First-principles data

Task: estimate the SevenNet-l3i5 (machine-learned potential) result for Ba1 Hf2 O6 Sr1 (Fm-3m, No. 225).
Answer: total energy minus that of the P4/mmm configuration in which 33% of pairs are unlike 4.445 meV per atom